Simulation summary

[HSE06@PBE] W3MoS2Se6 (Pm), +1.5% uniaxial strain along [010]: calculated band-gap energy = 1.23 eV
[HSE06@PBE] KBiSn₂O₆ (Amm2): calculated band-gap energy = 3.03 eV
[GLLB-SC] CuAu-ordered Al₀.₅In₀.₅As, -0.8% uniaxial deformation along [110]: calculated band-gap energy = 1.48 eV
[HSE06] h-barium metatitanate: calculated band-gap energy = 3.29 eV; vs expt.: BaTiO3 (P4mm): band gap 3.25 eV